r²SCAN on r²SCAN+rVV10 geometries gives a surface Ir atom (bonded to 9 Ir, and to O of the adsorbate; level with the adsorbate-free surface's top heavy atom) beside intact adsorbed H2O on clean Ir(111) surface (coverage 0.98 per nm²) an initial-state Bader charge of Ir (no core hole) of 0.10 e and a Bader charge on Ir in the core-hole state, including the charge of the hole of -0.06 e.
r2SCAN gives iridium in place of an nickel atom in amorphous Ni50Zr50 (mean over sites) (remark: a learned potential made the glass) a Bader partial charge of iridium of -2.26 e, an atoms-in-molecules (AIM) volume of Ir of 25.9 Å³, a magnetic moment on Ir of 0.0 Bohr magnetons and a d_min(Ir–X), X = any neighbouring atom of 2.62 Å.
r²SCAN+rVV10 predicts that one Ir atom on free-standing graphene with a six-atom hole (one ring) whose 6 rim atoms are replaced by O (where it lands) has a Bader partial charge of iridium of 0.04 e, an atomic moment of iridium by Hirshfeld analysis of 0.98 Bohr magnetons, a total magnetisation of 1 Bohr magnetons and a minimum Ir–C distance of 2.00 Å.
r2SCAN predicts that interstitially incorporated Ir in amorphous Ta36Si14N50 (relaxed from the largest voids, mean over sites) (remark: a learned potential made the glass) has a q_Bader(Ir) at the lowest-barrier saddle point of -0.95 e, an atoms-in-molecules (AIM) volume of Ir at the saddle of the easiest diffusion jump of 21.1 Å³, a magnetic moment of Ir at the saddle point of the jump with the lowest migration barrier of 0.0 Bohr magnetons and a shortest interatomic distance to Ir at the saddle point of the minimum-barrier jump of 2.12 Å.
r2SCAN predicts that interstitially incorporated Ir in amorphous ZrB2 (relaxed from the largest voids, mean over sites) (remark: a learned potential made the glass) has a net atomic charge of Ir at its resting site from Bader analysis of -1.21 e, a V_Bader(Ir) at the energy minimum of 19.8 Å³, a magnetic moment of Ir at its equilibrium site of 0.0 Bohr magnetons and a relaxed NN distance around Ir of 2.08 Å.
r2SCAN gives an extra Ir atom in hydrogenated amorphous silicon nitride (SiN:H) with 20% H (charge +1, mean over cells' lowest sites) (remark: the glass is a bond-switching model) a Bader partial charge of iridium of -0.30 e and a total magnetisation of 0 Bohr magnetons.
r2SCAN predicts that an extra Ir atom in amorphous TaC (relaxed from the largest voids, mean over sites) (remark: a learned potential made the glass) has a q_Bader(Ir) at the lowest-barrier saddle point of -0.36 e, an atoms-in-molecules (AIM) volume of Ir at the saddle of the easiest diffusion jump of 18.2 Å³, a magnetic moment of Ir at the saddle point of the jump with the lowest migration barrier of 0.0 Bohr magnetons and a shortest interatomic distance to Ir at the saddle point of the minimum-barrier jump of 2.06 Å.
r²SCAN+rVV10 gives Ir adatom on freestanding h-BN (monolayer) with a Stone-Wales bond-rotation defect (where it lands from below) (remark: the atom heals the defect) a Bader partial charge of iridium of -0.88 e, an atomic moment of iridium by Hirshfeld analysis of 0.60 Bohr magnetons, a total magnetisation of 1 Bohr magnetons and a minimum Ir–B distance of 1.90 Å.
r2SCAN gives vacancy-mediated Ir diffusion in Al3Sc in Pm-3m (on Al's site, paired with a vacancy of Al) a Bader atomic charge of iridium in the transition-state configuration of -3.37 e, a magnetic moment of Ir at the transition state of 0.0 Bohr magnetons, a relaxation volume at the saddle point of 0.9 Å³, a closest Ir-Al contact in the saddle-point configuration of 2.44 Å and a closest Ir-Sc contact in the saddle-point configuration of 2.93 Å.
r²SCAN+rVV10 predicts that lone iridium atom on a free-standing one-layer GaSe membrane with one missing Se atom in the top face (where it lands from below) has a Bader partial charge of iridium of 0.12 e, an atomic moment of iridium by Hirshfeld analysis of 1.41 Bohr magnetons, a total magnetisation of 1 Bohr magnetons and a minimum Ir–Se distance of 2.47 Å.
r2SCAN predicts that iridium on a niobium site at a coherent twin boundary (CTB) on (112) in Nb in Im-3m (after sliding sideways from the ideal structure) has a net atomic charge of Ir from Bader analysis, site nearest the fault plane of -1.93 e, a d_min(Ir–X) at the site nearest the fault plane, X = any neighboring atom of 2.775 Å, a Bader charge on Ir in the bulk-like region far from the fault of -1.96 e, a d_NN(Ir) far from the fault of 2.812 Å and a V_rel (far from the fault) of -5.8 Å³.
r²SCAN+rVV10 predicts that lone Ir atom on a substrate-free pristine hexagonal bilayer SiO2 membrane (where it lands) has a Bader partial charge of iridium of 0.00 e, an atomic moment of iridium by Hirshfeld analysis of 2.88 Bohr magnetons, a total magnetisation of 3 Bohr magnetons and a minimum Ir–O distance of 2.51 Å.
r2SCAN predicts that interstitially incorporated Ir in amorphous TaN (relaxed from the largest voids, mean over sites) (remark: a learned potential made the glass) has a q_Bader(Ir) at the lowest-barrier saddle point of -0.78 e, an atoms-in-molecules (AIM) volume of Ir at the saddle of the easiest diffusion jump of 20.3 Å³, a magnetic moment of Ir at the saddle point of the jump with the lowest migration barrier of 0.0 Bohr magnetons and a shortest interatomic distance to Ir at the saddle point of the minimum-barrier jump of 2.17 Å.
r2SCAN gives interstitially incorporated Ir in amorphous TiSi (relaxed from the largest voids, mean over sites) (remark: a learned potential made the glass) a net atomic charge of Ir at its resting site from Bader analysis of -2.21 e, a V_Bader(Ir) at the energy minimum of 22.5 Å³, a magnetic moment of Ir at its equilibrium site of 0.0 Bohr magnetons and a relaxed NN distance around Ir of 2.33 Å.
r2SCAN gives Ir on Ag's site at the top of the slip by 1/6[11-2] on (111) in Ag in Fm-3m a net atomic charge of Ir from Bader analysis, site nearest the fault plane of -0.46 e, a d_min(Ir–X) at the site nearest the fault plane, X = any neighboring atom of 2.799 Å, a Bader charge on Ir in the bulk-like region far from the fault of -0.46 e, a d_NN(Ir) far from the fault of 2.865 Å and a V_rel (far from the fault) of -4.6 Å³.
r2SCAN gives Ir_{i} in m-HfO2 (charge -1, atom: Ir with 4 O at 2.00 to 2.55 Å and 5 Hf at 2.59 to 2.80 Å, part of the defect) a ground-state partial charge on iridium from Bader analysis of -0.31 e.
r²SCAN+rVV10 gives one Ir atom on free-standing monolayer 1H-MoS2 with two neighbouring S vacancies in the upper face (where it lands from above) a Bader partial charge of iridium of -0.27 e, an atomic moment of iridium by Hirshfeld analysis of 0.69 Bohr magnetons, a total magnetisation of 1 Bohr magnetons, a minimum Ir–Mo distance of 2.44 Å and a minimum Ir–S distance of 2.55 Å.
r2SCAN predicts that interstitially incorporated Ir in amorphous SiO2 (charge -1, mean over cells' lowest sites) (remark: a learned potential made the glass) has a Bader partial charge of iridium of -0.71 e and a total magnetisation of 0 Bohr magnetons.